Computed values

- InS₂Tl-III: DFT (LDA) (remark: doubtful: it includes the strain energy of another functional's geometry) energy of formation -0.7 eV/atom
- As₂Ta (space group C2/m, No. 12): PW91 (remark: doubtful: it includes the strain energy of another functional's geometry) energy of formation -0.4 eV/atom
- tetragonal SrSnO3 (space group I4/mcm): SevenNet-l3i5 (machine-learned potential) energy of formation -2.2 eV/atom
- SnSi2Ge3 (space group P3m1): MACE-MPA-0 (machine-learned potential) energy of formation 0.1 eV/atom
- CdMgO₄Zn₂ (space group Pm, No. 6): DFT (LDA) energy of formation -1.9 eV/atom
- Al₂As₅Ga₂In₄Sb₃ (space group Amm2, No. 38): PBE+D3 (remark: doubtful: it includes the strain energy of another functional's geometry) energy of formation -0.2 eV/atom
- CsI₂Rb (space group R-3m, No. 166): DFT-PBE energy of formation -1.7 eV/atom
- Mo₃TaWY (space group R3m, No. 160): DFT-r2SCAN (remark: doubtful: it includes the strain energy of another functional's geometry) energy of formation 0.1 eV/atom
- Hf₃Se₃Te₅Zr (space group Cm, No. 8): PBE+D3(BJ) energy of formation -1.0 eV/atom
- HfSi₈Ti₃ (space group Amm2, No. 38): DFT (LDA) (remark: doubtful: it includes the strain energy of another functional's geometry) energy of formation -0.6 eV/atom
- α-GeSe: DFT (LDA) energy of formation -0.2 eV/atom; vs measured: formation enthalpy = -50.3 kJ/mol (298.15 K, fluorine combustion calorimetry)
- BrCdI₃Sn (space group Cm, No. 8): PET-OMat-S (machine-learned potential) (remark: doubtful: it includes the strain energy of another functional's geometry) energy of formation -0.7 eV/atom